DFT results

According to DFT-r2SCAN, Au5 Cu3 in P4/mmm has a resistivity from phonons at 300 K (in the basal plane) of 3.350 μΩ cm, a resistivity from phonons at 300 K (along c) of 4.258 μΩ cm, an electron-phonon coupling constant λ of 0.219 and an electrons' mean free path at 300 K of 25.80 nm.
According to DFT-HSE06, Au1 Ca1 H3 in R3m has a calculated smallest direct gap of 2.761 eV.
According to DFT-r2SCAN, Cs2 Hf1 Na2 Te4 in C222 (remark: doubtful) has a mean electron effective mass of 1.34 electron masses.
According to DFT-r2SCAN, TaFePtPd in I-4m2 (-2% biaxial strain in the (001) plane) has a lattice constant a of 3.779 Å, a lattice constant c of 8.124 Å, a density of 15.41 g/cm³, a mean distance to the nearest neighbour of 2.672 Å, a shortest distance from Fe to its first shell of neighbours of 2.672 Å and a longest distance from Fe to its first shell of neighbours of 2.774 Å.
According to SevenNet-0 (machine-learned potential), CoPt2NiSi2 in R3m (+1.5% biaxial strain in the (0001) plane, other dimensions held) (remark: doubtful: it relaxed to a cell whose proportions differ from the given one's by over 8%) has an energy relative to the unstrained cell of 8.035 meV/atom and a mean in-plane stress, positive in tension of 5.938 GPa.
According to DFT-HSE06, Cd1 Pb4 S1 Se4 in I4̄m2 has a mean electron effective mass of 0.77 electron masses.
According to DFT-PBEsol, BaAlAs2O8 in P-3m1 (on the lattice of BaAlP2O8) (remark: without LO-TO splitting) has a highest zone-center phonon frequency of 1044 cm⁻¹.
According to vdW-DF2, In1 Mg2 Ru1 in P6₃/mmc has a formation energy of -0.10 eV per atom.